Computed values

Q: What does r²SCAN give for a neutral missing P atom in tetragonal CaCo4P2 in P42/mnm, tetragonal (28-atom simulation cell)?
A: The mean outward shift of the defect site's first shell of neighbours is -0.051 Å and the largest shift of a host atom is 0.109 Å.

Q: What does r²SCAN give for neutral antisite Mn on the Ag sublattice in tetragonal Mn2Pd9Ag in P4/mmm, tetragonal (48-atom simulation cell)?
A: The mean outward shift of the defect site's first shell of neighbours is -0.029 Å and the largest shift of a host atom is 0.037 Å.